Simulation summary

Within DFT (r2SCAN), orthorhombic TaPt₂ (Cmcm) is found to have an RMS Fermi velocity vF,rms of 5.74 10⁵ m/s, an ωp,a of 3.89 eV, a plasma frequency along the b axis of 4.42 eV and a c-axis plasma frequency of 4.66 eV.

The (100) surface of BaPtSi (P213) was studied in DFT (r2SCAN), where its specific surface energy equals 1.05 J m-2.

Within DFT (r2SCAN), tetragonal LaPdSn₃ (I4mm) is found to have a modulus of rigidity (G) of 20 GPa and a Young's modulus E of 55 GPa.

orthorhombic Na₂DyCl₅ (Pnma) was studied in r²SCAN+rVV10, where its modulus of rigidity (G) equals 16 GPa and its Young's modulus E equals 40 GPa.

Within G0W0 from r²SCAN (with r²SCAN's spin-orbit coupling added), rhombohedral Lu₂SiI₂ (R3̄m) is found to have a calculated direct QP gap (G₀W₀+SOC) of 1.08 eV and a calculated direct QP gap minus fundamental QP gap (G_0W_0, SOC included) of 0.49 eV.

monoclinic TeOF₂ (P2₁) was studied in r²SCAN+rVV10, where its electron Fröhlich coupling constant α equals 5.44, its binding energy of the large electron polaron equals 284.2 meV, its dimensionless Fröhlich parameter α (holes) equals 6.85, its average energy of the polar LO modes equals 49 meV and its total (electronic + ionic) dielectric constant used for polaron modeling equals 11.8.

AlSiCN (Pmn21) was studied in hybrid DFT (HSE06), where its net spin moment equals 0.00 μ_B/atom.

Within HSE06, with a core hole, Ruddlesden–Popper Sr₃Ti₂O₇ (I4/mmm) is found to have a maximum O 1s XPS binding-energy difference ΔBE between sites (HSE06) of 0.44 eV.